DFT results

| Crystal | Space group | Case | Functional | Remark | Result |
|---|---|---|---|---|---|
| CHCHCC adsorbed on Ir(100) | - | - | rev-vdW-DF2 | - | net Bader charge of the adsorbate -0.66 e; work function change upon adsorption at one adsorbate per 1.19 nm² -0.45 eV; upper end of the adsorbate's harmonic vibrational spectrum 3022 cm^-1 |
| monoclinic HfO2 | P21/c | Zr-O pair (Zr_Hf–O_i), charge -1, spin 1/2, about C1 symmetry, nucleus: Hf with 7 O at 2.05 to 2.24 Å, 3.18 Å from the atom with the most spin | PBEsol on HSE06 geometries | this charge is never the stable one | local spin population from Voronoi analysis -0.003 electrons |
| α-cristobalite SiO2(101) with 4.9 single silanols per nm² | - | reaction O-AlMe(OiPr)* + OH → O-AlMe(OCMe2)* + H2O (hydrogen abstraction by a radical; following O-H* + AlMe2(OiPr) → O-AlMe(OiPr)* + CH4; the grafted Al is bonded to one O and one OH of the surface), 1.63 nm² cell | r²SCAN+rVV10 | - | ΔE_ZPE of reaction, separated products minus separated reactants -0.04 eV |
| Ga at the Si site near the SiO2-on-Al0.25Ga0.75N polar-face interfaces | - | 2.3 Å inside a-SiO2, from interface 1, the metal face (0001) of Al0.25Ga0.75N against SiO2, at a 4-fold O-coordinated site | HSE06 | one site in one model | net spin magnetic moment in charge state -1 0.00 μB; nearest-neighbour distance of the Ga atom (Ga–O), q = -1 1.775 Å; net atomic charge on the Ga atom from IAO population analysis, charge state -1 1.21 e |
| dangling bond of N3≡Ga• type near the SiO2 interface with both polar faces of GaN | - | 0.7 Å into the GaN from interface 1, the Ga face, (0001), of GaN against SiO2, total charge 0, reaction: Ga• + NH3 → Ga-NH2 + H | LC-ωPBE | one path at one site in one model; the dangling bond's spin starts on another atom; the released atom ends up bonded, not free; only one step of a longer route, starting from an intermediate; not checked against measurements | forward activation energy 1.51 eV; reverse energy barrier 0.38 eV; energy difference between final and initial states, E_f − Ei 1.13 eV |
| Mg in place of one Sc atom 2.6 Å below the Sc-terminated ScSi(010) surface | - | axes c < a < b | rev-vdW-DF2 | this method missed its lab check on pure metals; run without spin, though it may be magnetic; reference state: run without spin, though it may be magnetic | ΔE_seg (this site minus the equivalent site at 4.8 Å depth) 0.01 eV |
| amorphous In-Zn oxide (In:Zn = 1:3) | - | Zn atom (bonded to 4 O; 3.94 Å from the defect) at an O vacancy (charge +2; the missing O was bonded to 1 In and 3 Zn; nearest metals Zn at 2.4 Å, In at 2.4 Å, Zn at 2.5 Å, Zn at 2.7 Å and Zn at 2.9 Å) | r²SCAN | not checked against measurements; a learned potential made the glass; without the cell's charged background, about 0.2 eV higher per unit of positive charge; with the core hole its sign may differ | ΔEB(Zn 1s, initial state) with respect to the pristine-film Zn average 0.71 eV; change in the atom's initial-state Zn 1s binding energy on introducing the defect 0.18 eV |
| non-passivated (11-20) surface of 4H-SiC | - | C atom (bonded to H and 2 C, and to C of the surface) of intact adsorbed aniline, adsorption density 0.93 nm⁻² | HSE06 ΔSCF on r²SCAN+rVV10 geometries | not checked against measurements | core-level C 1s binding-energy shift (relative to C bonded to H and 2 C in gaseous aniline, 1.39 and 1.39 Å from its heavy neighbours) 0.66 eV |